## Mo$_{2}$C in Pbcn, No. 60, ζ-Fe$_{2}$N type, a < c < b, (010)[001] shear, other stresses relaxed
RPBE results
true shear stress at a shear strain of 1.4%: 1.99 GPa
true shear stress at a shear strain of 3.5%: 4.94 GPa
true shear stress at a shear strain of 7%: 9.48 GPa
true shear stress at a shear strain of 10.5%: 13.2 GPa
true shear stress at a shear strain of 14%: 15.9 GPa
true shear stress at a shear strain of 17.5%: 17.8 GPa

## RuSi in Pm$\bar{3}$m, No. 221, (110)[001] shear with a fixed superimposed hydrostatic pressure of 4 GPa, other stresses relaxed to their hydrostatic values, stress and strain in excess of the hydrostatic preload
RPBE results
true shear stress at a shear strain of 1.4%: 1.00 GPa
true shear stress at a shear strain of 3.5%: 2.68 GPa
true shear stress at a shear strain of 7%: 5.81 GPa
true shear stress at a shear strain of 10.5%: 8.95 GPa